Calculated properties

film of NbN(10$\bar{1}$1) [P$\bar{6}$m2] on Li$_{2}$Te(111) [Fm$\bar{3}$m] by r²SCAN+rVV10 → minimum interfacial distance 2.01 Å, interface dipole potential step ΔV 1.34 eV
Fm-3m ScSb(100) on Fm-3m NaBr(100), fit 2 by r²SCAN+rVV10 → minimum interfacial distance 2.95 Å, interface dipole potential step ΔV 0.576 eV